| Formula | Symmetry | Case | Method | Result |
|---|---|---|---|---|
| C | Fd-3m | (110) surface, 7.5 Å film, hydrogen-capped | PBEsol | IP 3.19 eV |
| Sb2Se2Te | R3m | sheet, 2 layers | PBE+D3(BJ) | cleaving energy 0.48 J/m^2 |
| GeSiO4 | Pmn21 | - | PET-MAD-S 1.6 (machine-learned potential) | volume 8.5 Å^3/atom |
| Zr3HfSe2S6 | C2 | - | HSE06 | calculated band gap Eg 0.90 eV |